Computed values

Compound  System  Functional  Remark  Result
hydroxylated α-cristobalite SiO₂(101) (single silanols, 4.9 OH/nm²)  band of the Si-O stretch of O bonded to Hf and Si (mixed with the Hf-O stretch of O bonded to Hf and Si; one mode per cell) at the reacting site after the step O-Hf(OMe)3* + H2S → O-Hf(OMe)2(SH)* + MeOH (earlier: Hf(OMe)4 monomer binds at O-H and loses OMe as MeOH), A_cell = 1.6 nm²  PBEsol  the product may have lower forms  average length of the bonds undergoing the stretching vibration 1.610 Å
hydroxylated α-Al₂O₃(0001) with a bridging OH density of 15.3 nm⁻²  band of the O-H stretch of OH bonded to two Al (the lower in wavenumber of 2 such; one mode per cell) at the reacting site before the step O-H* + SiPh(OMe)3 → O-SiPh(OMe)2* + MeOH, A_cell = 1.4 nm²  r²SCAN+rVV10  -  average length of the bonds undergoing the stretching vibration 0.961 Å; k_∥ (Cartesian, interatomic, along the bond) 49.2 eV/Å²
Ru(0001) with no preadsorbed species  band of the O-C stretch of CH3 bonded to O (one mode per cell) at the reacting site before the step OMe* → O* + CH3* (earlier: OMe is adsorbed alone), A_cell = 1.0 nm²  r²SCAN+rVV10  -  average length of the bonds undergoing the stretching vibration 1.432 Å; k_∥ (Cartesian, interatomic, along the bond) 17.1 eV/Å²
β-Si3N4(0001) with 6.0 NH2 and 6.0 NH per nm²  band of the antisymmetric Si-N stretch of NH bonded to two Si (one mode per cell) at the reacting site after the step N-H* + Hf(NMe2)4 → N-Hf(NMe2)3* + HNMe2, 1.5 nm² cell  rev-vdW-DF2  the product may have lower forms  average length of the bonds undergoing the stretching vibration 1.716 Å
(-111) facet of monoclinic HfO₂ hydroxylated to 2.3 terminal and 2.3 bridging OH sites per nm²  band of the Hf-O stretch of O bonded to Hf and Mo (mixed with the antisymmetric Hf-O stretch of O bonded to three Hf and Mo; Mo-O stretch of O bonded to three Hf and Mo; one mode per cell) at the reacting site before the step O-H* + O-MoO2Cl* → (O)2MoO2* + HCl (earlier: MoO2Cl2 binds at O-H and loses Cl as HCl), A_cell = 1.3 nm²  PBEsol  other bonds also changed, which the equation doesn't show  average length of the bonds undergoing the stretching vibration 2.196 Å
hydrogen-terminated silicon (100)-(2×1) with one hydrogen atom at each end of every dimer  band of the Si-H stretch of SiH bonded to three Si (2 modes per cell) at the reacting site after the step Si-H* + CoCp2 → Si-C5H5* + CoH(C5H5), A_cell = 1.2 nm²  rev-vdW-DF2  the product may have lower forms  average length of the bonds undergoing the stretching vibration 1.500 Å
Ir(111) with no preadsorbed species  band of the Hf-N stretch of N bonded to two C and Hf (mixed with the rock of CH3 bonded to N; one mode per cell) at the reacting site after the step Hf(NMe2)4 → Hf(NMe2)3* + NMe2*, A_cell = 1.0 nm²  rev-vdW-DF2  the product may have lower forms  average length of the bonds undergoing the stretching vibration 2.061 Å